Simulation summary

- gallium nitride (GaN), Ga-site Li, q = -1, S = 1/2, approximately C_3v symmetry: PBEsol on HSE06 geometries N↑ − N↓ summed over all Ga atoms 0.00 electrons, N↑ − N↓ summed over all Li atoms 0.01 electrons, N↑ − N↓ summed over all N atoms 0.98 electrons
- indium gallium zinc oxide (InGaZnO4) in #10, complex formed by O-site N and Zn-site Li, row-ordered Ga/Zn, q = +3, S = 1/2, O site coordinated by 2 Ga and 2 Zn (mean distance 1.99 Å), approximately C1 symmetry: DD-PBE0 on HSE06 geometries N↑ − N↓ summed over all Ga atoms 0.01 electrons, N↑ − N↓ summed over all In atoms 0.01 electrons, N↑ − N↓ summed over all Li atoms 0.03 electrons, N↑ − N↓ summed over all N atoms 0.62 electrons, N↑ − N↓ summed over all O atoms 0.33 electrons, N↑ − N↓ summed over all Zn atoms 0.00 electrons